compound & system & theory & remark & E_vac − E_VBM [eV] \\
\hline
PTeAsSe2 & atomically thin sheet, uniaxial strain εyy = +3%, y in-plane and ⊥ shortest lattice vector & LAK & doubtful: the k-points may have missed a band edge, or a crossing of bands & 4.63 \\